Calculated properties

According to v2-sregTM, a substitutional Pb impurity at the Sb site in Ti₅CuSb₃ in P6₃/mcm (1 of 12 replaced) has an average DOS within approximately ±0.4 eV of the Fermi level of 0.752 states/eV per atom.
At the HSE06 hybrid DFT level, Ca₂MgRh₄As₃ in P4̄m2 shows an average DOS within approximately ±0.4 eV of the Fermi level of 0.392 states/eV per atom.
According to HSE06 hybrid DFT, a substitutional Mn impurity at the Fe site in Fe₂TiO₅ in C2/c (1 of 8 replaced) has a computed max. energy gap near EF of 2.529 eV, a computed E_gap (HOMO-LUMO) of 2.529 eV, a M_tot per cell of 1 μ_B and a highest spin magnetic moment among all atomic sites of 4.045 μ_B. In the lab, Fe2TiO5 (Cmcm) shows a band gap of 2.2 eV (n-type).
At the MACE-MPA-0 (machine-learned potential) level, RbCaBrI₂ in P2₁/m shows a volume of 44.1 Å³ per atom.
At the PET-MAD-S 1.6 (machine-learned potential) level, a neutral I self-interstitial in LiAg₃I₄ in I4̄2m (32-atom host supercell, chemical potentials taken from the elemental phases) shows a formation energy E_f of 0.91 eV.
According to SevenNet-0 (machine-learned potential), a BaAg₂Sb₂(110) slab in P4/nmm (film 4.8 angstroms in thickness) has a surface energy γ of 0.35 J/m^2.
According to AM05, SiSO in I2₁2₁2₁ (remark: doubtful: it includes the strain energy of another functional's geometry) has a formation enthalpy of -1.60 eV/atom.
At the r2SCAN meta-GGA level, Ag₂In₂GeO₆ in C2/m shows a computed band-gap energy of 0.99 eV.
At the sX-LDA level, an InAlPAs(010) slab in Cm (film 4.1 angstroms in thickness) shows a computed Eg^dir of 2.454 eV.
At the MACE-MPA-0 (machine-learned potential) level, La₃Zn₂CdGa₉ in F222 shows a bulk modulus K of 67 GPa.
According to r2SCAN meta-GGA, a substitutional Sn impurity at the Cu site (site 2 of 3) in Sr₄Cu₃Ga in Pmm2 (1 of 12 replaced) has a unit cell dimension a of 4.492 Å, a unit-cell parameter b of 4.556 Å, a unit cell dimension c of 11.55 Å, a doped-site bond distance d_avg, averaged over the 2 nearest neighbours of 2.808 Å and an atomic volume change ΔΩ/Ω0 of 2.093 %.
At the DFT-LDA level, Ta substituting for Hf in Sc4HfN4 in I4/m (1 in 4) shows an average DOS within approximately ±0.4 eV of the Fermi level of 0.350 states/eV per atom.